First-principles data

BiMoO₄ [No. 2] was studied in DFT-r2SCAN, where its formation enthalpy equals -1.8 eV/atom.